Simulation summary

| compound | space group | system | expt. | method | remark | result |
|---|---|---|---|---|---|---|
| CaRu2H6 | Pnma | temperature: 300 | - | DFT-r2SCAN | - | largest principal value of the r2SCAN BTE lattice thermal conductivity tensor at 300 K 5.18 W/(m K); direction-averaged phonon thermal conductivity of the isotopically pure crystal at 300 K from the Boltzmann transport equation with r2SCAN 4.58 W/(m K); four-phonon contribution to the total scattering rate of heat-carrying phonons at 300 K (BTE, r2SCAN) 19.0 %; Λ at κ_cum/κL = 0.5 (r2SCAN phonon BTE, 300 K) 29.5 nm; lattice contribution to the thermal conductivity along a at 300 K (Boltzmann transport, r2SCAN functional) 4.13 W/(m K); BTE-calculated b-direction phonon thermal conductivity κph at 300 K in r2SCAN 3.97 W/(m K) |
| K2SnTe5 | I4/mcm | temperature: 300 | - | DFT-r2SCAN | - | largest principal value of the r2SCAN BTE lattice thermal conductivity tensor at 300 K 0.90 W/(m K); direction-averaged phonon thermal conductivity of the isotopically pure crystal at 300 K from the Boltzmann transport equation with r2SCAN 0.55 W/(m K); four-phonon contribution to the total scattering rate of heat-carrying phonons at 300 K (BTE, r2SCAN) 15.0 %; Λ at κ_cum/κL = 0.5 (r2SCAN phonon BTE, 300 K) 8.5 nm; lattice contribution to the thermal conductivity along a at 300 K (Boltzmann transport, r2SCAN functional) 0.37 W/(m K); BTE-calculated b-direction phonon thermal conductivity κph at 300 K in r2SCAN 0.37 W/(m K) |
| AlBeB | F-43m, cubic | temperature: 300, grain: 20 | - | r2SCAN+rVV10 | without scattering by electrons | largest principal value of the r2SCAN BTE lattice thermal conductivity tensor at 300 K 30.05 W/(m K); direction-averaged phonon thermal conductivity of the isotopically pure crystal at 300 K from the Boltzmann transport equation with r2SCAN 30.52 W/(m K); lattice contribution to the thermal conductivity along a at 300 K (Boltzmann transport, r2SCAN functional) 30.05 W/(m K); BTE-calculated b-direction phonon thermal conductivity κph at 300 K in r2SCAN 30.05 W/(m K); c-axis lattice thermal conductivity at 300 K from the Boltzmann transport equation with r2SCAN 30.05 W/(m K) |
| TiAlScBeO6 | P212121, orthorhombic | temperature: 300 | - | DFT-r2SCAN | - | largest principal value of the r2SCAN BTE lattice thermal conductivity tensor at 300 K 9.55 W/(m K); direction-averaged phonon thermal conductivity of the isotopically pure crystal at 300 K from the Boltzmann transport equation with r2SCAN 9.21 W/(m K); four-phonon contribution to the total scattering rate of heat-carrying phonons at 300 K (BTE, r2SCAN) 2.5 %; Λ at κ_cum/κL = 0.5 (r2SCAN phonon BTE, 300 K) 55.8 nm; lattice contribution to the thermal conductivity along a at 300 K (Boltzmann transport, r2SCAN functional) 8.33 W/(m K); BTE-calculated b-direction phonon thermal conductivity κph at 300 K in r2SCAN 9.55 W/(m K) |
| YTa3O9 | P21/m | - | - | DFT-r2SCAN | - | largest principal value of the r2SCAN BTE lattice thermal conductivity tensor at 300 K 8.20 W/(m K); ratio of lattice thermal conductivity to coefficient of linear thermal expansion at 300 K (r2SCAN) 0.94 MW/m |
| zinc-blende GaSb | F-43m, cubic | temperature: 300 | thermal conductivity = 0.35 W/(cm K) (zincblende, 300 K) | DFT-r2SCAN | - | largest principal value of the r2SCAN BTE lattice thermal conductivity tensor at 300 K 37.89 W/(m K); direction-averaged phonon thermal conductivity of the isotopically pure crystal at 300 K from the Boltzmann transport equation with r2SCAN 38.75 W/(m K); four-phonon contribution to the total scattering rate of heat-carrying phonons at 300 K (BTE, r2SCAN) 18.8 %; Λ at κ_cum/κL = 0.5 (r2SCAN phonon BTE, 300 K) 656.6 nm; lattice contribution to the thermal conductivity along a at 300 K (Boltzmann transport, r2SCAN functional) 37.89 W/(m K); BTE-calculated b-direction phonon thermal conductivity κph at 300 K in r2SCAN 37.89 W/(m K) |
| In8Ba8O19 | Cm, monoclinic | - | - | DFT-r2SCAN | - | largest principal value of the r2SCAN BTE lattice thermal conductivity tensor at 300 K 2.16 W/(m K) |
| BeHfSe2 | P63mc | temperature: 300 | - | r2SCAN+rVV10 | - | largest principal value of the r2SCAN BTE lattice thermal conductivity tensor at 300 K 26.37 W/(m K); direction-averaged phonon thermal conductivity of the isotopically pure crystal at 300 K from the Boltzmann transport equation with r2SCAN 24.42 W/(m K); four-phonon contribution to the total scattering rate of heat-carrying phonons at 300 K (BTE, r2SCAN) 4.1 %; Λ at κ_cum/κL = 0.5 (r2SCAN phonon BTE, 300 K) 136.9 nm; lattice contribution to the thermal conductivity along a at 300 K (Boltzmann transport, r2SCAN functional) 26.37 W/(m K); BTE-calculated b-direction phonon thermal conductivity κph at 300 K in r2SCAN 26.37 W/(m K) |
| CdMgS2 | P3m1, trigonal | temperature: 300 | - | r2SCAN+rVV10 | - | largest principal value of the r2SCAN BTE lattice thermal conductivity tensor at 300 K 10.74 W/(m K); direction-averaged phonon thermal conductivity of the isotopically pure crystal at 300 K from the Boltzmann transport equation with r2SCAN 8.38 W/(m K); four-phonon contribution to the total scattering rate of heat-carrying phonons at 300 K (BTE, r2SCAN) 20.2 %; Λ at κ_cum/κL = 0.5 (r2SCAN phonon BTE, 300 K) 34.8 nm; lattice contribution to the thermal conductivity along a at 300 K (Boltzmann transport, r2SCAN functional) 10.74 W/(m K); BTE-calculated b-direction phonon thermal conductivity κph at 300 K in r2SCAN 10.74 W/(m K) |
| SnCd2SiAs4 | I-4, tetragonal | temperature: 300, grain: 50 | - | DFT-r2SCAN | - | largest principal value of the r2SCAN BTE lattice thermal conductivity tensor at 300 K 6.34 W/(m K); direction-averaged phonon thermal conductivity of the isotopically pure crystal at 300 K from the Boltzmann transport equation with r2SCAN 6.19 W/(m K); four-phonon contribution to the total scattering rate of heat-carrying phonons at 300 K (BTE, r2SCAN) 14.2 %; Λ at κ_cum/κL = 0.5 (r2SCAN phonon BTE, 300 K) 229.8 nm; lattice contribution to the thermal conductivity along a at 300 K (Boltzmann transport, r2SCAN functional) 6.34 W/(m K); BTE-calculated b-direction phonon thermal conductivity κph at 300 K in r2SCAN 6.34 W/(m K) |
| InZnON | Pca21, orthorhombic | - | - | DFT-r2SCAN | - | largest principal value of the r2SCAN BTE lattice thermal conductivity tensor at 300 K 27.45 W/(m K) |
| Mo2Ga3S7 | P-6, hexagonal | temperature: 300 | - | r2SCAN+rVV10 | - | largest principal value of the r2SCAN BTE lattice thermal conductivity tensor at 300 K 48.60 W/(m K); direction-averaged phonon thermal conductivity of the isotopically pure crystal at 300 K from the Boltzmann transport equation with r2SCAN 36.12 W/(m K); four-phonon contribution to the total scattering rate of heat-carrying phonons at 300 K (BTE, r2SCAN) 6.0 %; Λ at κ_cum/κL = 0.5 (r2SCAN phonon BTE, 300 K) 135.0 nm; lattice contribution to the thermal conductivity along a at 300 K (Boltzmann transport, r2SCAN functional) 48.60 W/(m K); BTE-calculated b-direction phonon thermal conductivity κph at 300 K in r2SCAN 48.60 W/(m K) |